Calculated properties

With harmonic transition-state theory on rev-vdW-DF2, we obtain for the reaction Ru(CO)* → Ru* + CO* on Ru(10-11) (remark: this method missed its lab check on barriers) a log10(kf/s⁻¹) at 200 °C of 10.7, a log10(kf/s⁻¹) at 300 °C of 11.1, a log10(kf/s⁻¹) at 400 °C of 11.4 and a log10 of the backward rate constant in site⁻¹ s⁻¹ at 300 °C and unit coverages of 10.2.

With harmonic transition-state theory on rev-vdW-DF2, we obtain for cyclo[C(CH₂CH₃)CH₂CH₂CHCHCH]_ads → cyclo[C(CH₂CH₃)CH₂CHCHCHCH]_ads + H_ads at the molybdenum (111) surface (remark: this method missed its lab check on barriers) a log10(kf/s⁻¹) at 200 °C of 11.1, a log10(kf/s⁻¹) at 300 °C of 11.4, a log10(kf/s⁻¹) at 400 °C of 11.6, a log10 of the backward rate constant in site⁻¹ s⁻¹ at 300 °C and unit coverages of 8.0 and a log10 of the reaction probability per incident gas molecule at 300 °C of 0.0.

Calculations on the reaction SiH3OC(CF3)(CHC(CF3)(O))* → SiH2OC(CF3)(CHC(CF3)(O))* + H* on Ir(211) with harmonic transition-state theory on r2SCAN+rVV10//rev-vdW-DF2 (remark: the same calculation in rev-vdW-DF2 missed its lab check on barriers; it probably has a faster way to split; the saddle is mainly another motion than the bond's breaking) yield a log10(kf/s⁻¹) at 200 °C of 12.0, a log10(kf/s⁻¹) at 300 °C of 12.1, a log10(kf/s⁻¹) at 400 °C of 12.1 and a log10 of the reaction probability per incident gas molecule at 300 °C of 0.0.

With harmonic transition-state theory on RPBE//rev-vdW-DF2, we obtain for the reaction Rh(CH2CHCH2)* → Rh* + CH2CHCH2* on Rh(111) precovered with 11.9 O per nm² (1.01 nm² cell) (remark: the layer rearranges into a higher form than its reference, and a lower one may exist; the barrier may be too high, as the path starts above the reactants' lowest state) a log10(kf/s⁻¹) at 200 °C of -11.7, a log10(kf/s⁻¹) at 300 °C of -7.5, a log10(kf/s⁻¹) at 400 °C of -4.5 and a log10 of the backward rate constant in site⁻¹ s⁻¹ at 300 °C and unit coverages of 4.6.